Simulation summary

Q: What does DFT (r2SCAN) give for Ga2 Ir1 Re1 [Fm3̄m, #225]?
A: The shear modulus is 83 GPa and the Young's modulus E is 224 GPa.

Task: estimate the hybrid DFT (HSE06) result for Al2 Mg3 O12 Si3 [Ia3̄d, #230].
Answer: theoretical electronic band gap 7.06 eV
When it is measured, the band gap is 8.7 eV (pyrope, 300 K, normal-incidence specular reflectance).

Task: estimate the DFT (r2SCAN) result for Hf1 N2 Nb1 [P4/mmm, #123].
Answer: formation enthalpy -1.50 eV per atom

Q: What does r²SCAN+rVV10 give for a (101̄0)-oriented In1 N2 Sc3 surface [P6₃/mmc, #194]?
A: The WF is 3.29 eV.

Q: What does DFT (r2SCAN) give for O6 Sb1 Ti1 Y1 [P312, #149]?
A: The formation enthalpy is -2.84 eV per atom.

Task: estimate the DFT (r2SCAN) result for a neutral Te vacancy defect in Ge3 In2 Mg1 Te2 [C2, #5] (tellurium-rich environment).
Answer: E_f 2.66 eV

Task: estimate the B3LYP result for C3 Si29 [I4̄3m, #217] (spin-paired calculation).
Answer: theoretical min. direct gap 1.48 eV and crystal density 2.40 g/cm3

Task: estimate the DFT (r2SCAN) result for interstitial Be in TaW3 [Immm].
Answer: binding energy of a single interstitial Be atom -3.87 eV, ΔV_rel(Be_i) 11.9 Å³ and change in total magnetization of the cell upon insertion of one Be atom 0.00 Bohr magnetons

Task: estimate the DFT (r2SCAN) result for Co4 Ni1 Zr5 [P4/mmm, #123].
Answer: net spin moment 0.00 Bohr magnetons per atom

Task: estimate the DFT (r2SCAN) result for a (001)-oriented Li6 Nb2 O7 surface [P1̄, #2].
Answer: electron affinity (semilocal DFT) 1.19 eV and ionisation energy I at the semilocal level 1.65 eV

Q: What does the study of adsorption in HSE06+D4 (starting from r²SCAN+rVV10's structures) give for the (10-1) surface of AgGe3Te4 [Pm] (remark: on one of two sides that nearly tie)?
A: The ΔE_ads(CO) at the HSE06-D4 level is -0.11 eV.

Q: What does hybrid DFT (HSE06) give for Se7 Te1 Zn8 [F4̄3m, #216]?
A: The theoretical electronic band gap is 2.06 eV.

Task: estimate the DFT (r2SCAN) result for Al2 Mg3 N4 [C2/c, #15].
Answer: theoretical electronic band gap 3.47 eV

Task: estimate the DFT (r2SCAN) result for a (001)-oriented Ir1 Sr4 Zn3 surface [Pm, #6].
Answer: E_surf 0.60 J m-2

Q: What does DFT (r2SCAN) give for a (101)-oriented Hf14 Nb1 O32 Zr1 surface [P1, #1]?
A: The E_surf is 1.53 J m-2.

Q: What does hybrid DFT (HSE06) give for Cu8 Ga7 O16 Os1 [P1, #1]?
A: The theoretical min. direct gap is 1.00 eV.

Task: estimate the DFT (r2SCAN) result for Li2 O1 S2 Si1 [Cmc2₁, #36].
Answer: bulk elastic modulus 31 GPa

Q: What does DFT (r2SCAN) give for La1 Rh3 Sb2 [C2/m, #12]?
A: The shear modulus is 55 GPa and the Young's modulus E is 146 GPa.

Q: What does r²SCAN+rVV10 give for Cu1 In3 Sr2 [Cm, #8]?
A: The formation enthalpy is -0.45 eV per atom.

Q: What does DFT (r2SCAN) give for Cu7 Si1 [Fm3̄m, #225]?
A: The shear modulus is 56 GPa and the Young's modulus E is 151 GPa.

Q: What does DFT (PBEsol) give for scheelite-type praseodymium orthoarsenate?
A: The ΔE(f → empty bands) in the Hubbard-I limit is 5.4 eV.

Task: estimate the r²SCAN+rVV10 result for Cl1 H2 Ho1 [R3̄m, #166].
Answer: crystal density 6.00 g/cm3 and E_compound − E_competing phases -20 meV per atom

Q: What does DFT (PBEsol) give for Ge1 Ni5 P1 [P4/mmm, #123]?
A: The theoretical electronic band gap is 0.00 eV.

Task: estimate the r²SCAN+U result for Ba2 O9 V3 [P2₁, #4].
Answer: ΔG_OH* 0.34 eV

Q: What does DFT (r2SCAN) give for a (012)-oriented Cr1 Fe4 surface [Fmmm, #69]?
A: The WF is 4.10 eV.

Q: What does hybrid DFT (HSE06) give for CuPtS2 [C2/m]?
A: The theoretical min. direct gap is 0.66 eV and the theoretical electronic band gap Eg with SOC included is 0.53 eV.

Q: What does DFT (r2SCAN) give for an interstitial S atom in Fe2 P2 Rb1 [I4/mmm, #139]?
A: The binding energy of a single interstitial S atom is 0.07 eV, the ΔV_rel(S_i) is 27.2 Å³ and the change in total magnetization of the cell upon insertion of one S atom is 0.00 Bohr magnetons.

Q: What does the study of adsorption in HSE06 (starting from r²SCAN's structures) give for the (10-10) surface of 2H-YCuO2 [P63/mmc]?
A: The HSE06 adsorption energy of H is 0.96 eV.

Q: What does DFT (r2SCAN) give for Ag2 S2 Se1 Sn1 [Cmc2₁, #36]?
A: The hydrogenic donor ionization energy ED is 10.2 meV, the aB* of a hydrogen-like donor is 61.0 angstrom and the static permittivity εs in the screened Coulomb potential of a point charge is 11.6.

Task: estimate the hybrid DFT (HSE06) result for Ag1 Al2 Cu1 S4 [I4̄, #82].
Answer: formation enthalpy -0.94 eV per atom

Task: estimate the G₀W₀@r²SCAN (with r²SCAN's spin-orbit coupling added) result for Ge1 In2 Se1 [I4̄2d, #122].
Answer: theoretical spin-orbit-corrected G0W0 minimum direct gap 0.24 eV and smallest vertical gap minus band gap by single-shot GW including spin-orbit effects 0.00 eV

Q: What does DFT (r2SCAN) give for the (210) surface of Zr2N [P42/mnm]?
A: The E_surf is 2.03 J m-2.